Computed values

Within vdW-DF2, Al1 Mo1 (Fd-3m) (remark: without LO-TO splitting) is found to have a highest-frequency Γ mode without LO–TO splitting of 320 cm⁻¹.

Al2 Ru1 Ti3 (P4/mmm) was studied in PBEsol (remark: without LO-TO splitting), where its highest-frequency Γ mode without LO–TO splitting equals 327 cm⁻¹.

Within BEEF-vdW, Te6 Ti1 Zr2 (P-3m1) (remark: without LO-TO splitting) is found to have a highest-frequency Γ mode without LO–TO splitting of 235 cm⁻¹.

Within PET-OMAD-S (machine-learned potential), H1 N1 Ti1 (F-43m) (same cell size and shape as ZrNH) (remark: without LO-TO splitting) is found to have a highest-frequency Γ mode without LO–TO splitting of 883 cm⁻¹.